DFT results

Crystal; Space group; System; Theory; Mean outward shift of the defect site's first shell of neighbours [Å]; Largest shift of a host atom [Å]
Zr2HfS6; P-3m1, #164; point defect V_S[0] (next to 1 Hf, 3 S and 3 Zr), 36-atom supercell; DFT (PBEsol); -0.176; 0.664
Ge3C; P3m1, #156; point defect V_Ge[0] (next to 3 C), 36-atom supercell; DFT (PBE); 0.432; 0.567
Zn2CdO3; P3m1, #156; point defect V_O[0] (site 5 of 6), 48-atom supercell; DFT (PBEsol); -0.130; 0.327
FeAl6; Cmcm; neutral Fe vacancy, 28-atom cell; DFT (PBEsol); -0.014; 0.154
IrTiO4; Pmmm, #47; point defect V_Ti[0] (site 1 of 2), 24-atom supercell; DFT (PBE); 0.177; 0.249
ScGeSbTe4; R3m, #160; point defect Sc_Sb[0], 28-atom supercell; r²SCAN+rVV10; -0.134; 0.230
Sn2CuCo; P-3m1, #164; point defect Sn_Cu[0], 36-atom supercell; DFT (PBEsol); 0.128; 0.185
In2GaTe3; P-3m1; neutral In vacancy, 24-atom cell; r2SCAN meta-GGA; 0.065; 0.169
CdZn3Te4; P3m1; neutral Zn vacancy (site 2 of 3), 32-atom cell; DFT (PBEsol); -0.151; 0.221
ZnCd4S2Te3; Cm, #8; point defect V_Cd[0] (next to 1 S and 3 Te), 30-atom supercell; DFT (PBE); -0.304; 0.370
hafnium titanate; P21212, #18; point defect V_O[0] (next to 1 Hf and 2 Ti), 24-atom supercell; DFT (PBEsol); 0.075; 0.139
BiSb3Se3Te3; Cm, #8; point defect V_Se[0] (next to 6 Sb), 30-atom supercell; r²SCAN+D3(BJ); -0.131; 0.404